DFT results

With hybrid DFT (HSE06), we obtain for La3P2Te [Immm] a density of states within about 0.2 eV of the Fermi level of 0.267 states/eV per atom, a shear modulus (Hill average) of 42.60 GPa, a Young's modulus (Hill average) of 106.5 GPa, a Poisson's ratio (Hill average) of 0.250, a longitudinal speed of sound in a polycrystal of 4.740 km/s and a transverse speed of sound in a polycrystal of 2.736 km/s.
Calculations on KPSSe [Cc] with DFT (r2SCAN) yield a static dielectric constant of 7.3.
With hybrid DFT (HSE06), we obtain for HgLi2SnTe4 [I-42m] a calculated smallest direct gap of 1.243 eV.
With AM05, we obtain for LuScAsTe [R3m] a formation energy of -1.32 eV/atom.